First-principles data

wurtzite AlN (P63mc), Ca on Al's site next to Ca on Al's site, charge 0, spin 1, about C1 symmetry, nucleus: N with 3 Al at 1.90 to 1.95 Å and 1 Ca at 2.19 Å, 3.4 Å from the atom with the most spin by r2SCAN on HSE06 geometries -> quadrupole coupling eQVzz/h of ¹⁴N 4.29 MHz, net spin on the atom (in its Voronoi cell) 0.668 electrons
h-BN (P6_3/mmc, #194), Si_{B}-Si_{B} associate, at the measured lattice, charge +1, spin 1/2, about C1 symmetry, nucleus: N with 3 B at 1.44 to 1.45 Å, 3.77 Å from the atom with the most spin by r2SCAN on HSE06 geometries -> quadrupole coupling eQVzz/h of ¹⁴N -0.06 MHz, net spin on the atom (in its Voronoi cell) 0.011 electrons
beta-Si3N4, Rh_{i} defect, charge +2, spin 1/2, about Ci symmetry, nucleus: N with 3 Si at 1.78 to 1.80 Å and 1 Rh at 2.29 Å, 2.29 Å from the atom with the most spin, mean of 2 alike, the lower in isotropic coupling's size of 2 such by r2SCAN on HSE06 geometries (remark: the sign means little, as η is near 1) -> quadrupole coupling eQVzz/h of ¹⁴N -0.69 MHz
GaN, S_{N}-V_{Ga} associate, charge -1, spin 1/2, about C1 symmetry, nucleus: N with 4 Ga at 1.95 to 1.96 Å, 2.97 Å from the atom with the most spin by r2SCAN on HSE06 geometries -> quadrupole coupling eQVzz/h of ¹⁴N -0.08 MHz, net spin on the atom (in its Voronoi cell) 0.040 electrons
monoclinic ZrO2 (P21/c), Hf on Zr's site next to N on O's site, charge +2, spin 1/2, on the O site with 3 Zr at a mean 2.09 Å, about C1 symmetry, nucleus: N with 1 O at 1.38 Å, 1 Zr at 2.16 Å and 1 Hf at 2.24 Å, part of the defect and with the most spin by r2SCAN on HSE06 geometries -> quadrupole coupling eQVzz/h of ¹⁴N -6.80 MHz, net spin on the atom (in its Voronoi cell) 0.759 electrons